a (001)-oriented CaMg4Pd2 surface [P42/mnm, No. 136] (6.6 Å film) was studied in DFT-r2SCAN, where its surface energy equals 1.0 J/m2.

Within DFT-r2SCAN, a neutral Ti-on-Te antisite (Ti_Te) (next to 3 Hf) in a sheet of Hf2TiTe6 (27-atom cell) (remark: doubtful) is found to have a work function of 4.7 eV.

Within DFT-r2SCAN, the (10-11) surface of Ga2Al3 [R-3m] (10.0 Å film) is found to have a work function of 4.3 eV.

Within DFT-HSE06, a neutral O interstitial in Hg8STe7 [Fmm2] (32-atom cell, from the pure elements) (remark: doubtful: it includes the strain energy of another functional's geometry) is found to have a formation energy of -0.2 eV.

Cs2LiCrI6 [P-3m1] was studied in DD-r²SCANH, where its calculated widest gap near the Fermi level equals 2.591 eV, its calculated gap between filled and empty levels equals 2.591 eV and its largest spin moment on one atom equals 3.355 μB.

CsCaSbCl6 [P312] was studied in MACE-MPA-0 (machine-learned potential), where its elastic constant C44 equals 3.55 GPa, its Poisson's ratio (Hill average) equals 0.289, its longitudinal speed of sound in a polycrystal equals 2.500 km/s, its transverse speed of sound in a polycrystal equals 1.362 km/s and its elastic Debye temperature equals 132.8 K.

Within DFT-r2SCAN, Cr incorporated on the Mo sublattice (Cr_Mo) in TaW6Mo [Cmmm, No. 65] (1 in 4) is found to have a substitution energy of 0.8 eV.

S incorporated on the Br sublattice (S_Br) in PtBr2I2 [C2/m, No. 12] (1 in 10) was studied in r²SCAN+D3(BJ), where its net spin moment of the cell equals 1 μB and its largest spin moment on one atom equals 0.616 μB.

Within DFT-PBEsol, a neutral Nb-on-Ga antisite (Nb_Ga) in Nb2MoGa2 [P4/mbm, No. 127] (30-atom cell, from the pure elements) is found to have a formation energy of 3.3 eV.

Within DFT-r2SCAN, a nanosheet of ordered PbS0.5Te0.25Se0.25 is found to have a hole mass (harmonic mean over directions) of 0.423 m_e and an energy of mixing from Pb2SSe and Pb2STe as such sheets of 2.350 meV/atom.

Within r²SCAN+D3(BJ), a nanosheet of Li2TeCl6 [P-31m, No. 162] (2 layers) is found to have an electron affinity of 4.4 eV.

TaNiSi [R-3m, No. 166] was studied in DFT-r2SCAN, where its lattice constant a equals 3.864 Å and its lattice constant c equals 20.89 Å.

Within DFT-r2SCAN, Zr6MnIn2 [P-62m, No. 189] is found to have a density of states within about 0.4 eV of the Fermi level of 1.029 states/eV per atom.

purple plague (AuAl2) [Fm-3m, No. 225] was studied in DFT-PBEsol, where its density of states within about 0.4 eV of the Fermi level equals 0.297 states/eV per atom.

W2Au10ZnPd3 [Amm2, No. 38] was studied in DFT-r2SCAN, where its formation energy equals 0.2 eV/atom.

a (11-20)-oriented TlCdSbBr6 surface [P312, No. 149] (3.6 Å film) was studied in rev-vdW-DF2 (remark: doubtful: it includes the strain energy of another functional's geometry), where its surface energy equals 0.2 J/m2.